With r²SCAN, we obtain for ScIr4Ge2 in P42/mnm a magnitude of the Ir quadrupole coupling constant of 271 MHz and a highest Ir NQR frequency of 140 MHz.
With r²SCAN, we obtain for CoNi8Ir2 in C2/m a magnitude of the Ir quadrupole coupling constant of 51.2 MHz and a highest Ir NQR frequency of 29.0 MHz.
Calculations on ZrIrSi2 in Cmcm with r²SCAN yield a magnitude of the Ir quadrupole coupling constant of 331 MHz and a highest Ir NQR frequency of 180 MHz.
With r²SCAN, we obtain for Sr4InGa in P-1 a magnitude of the Ga quadrupole coupling constant of 21.9 MHz and a highest Ga NQR frequency of 12.5 MHz.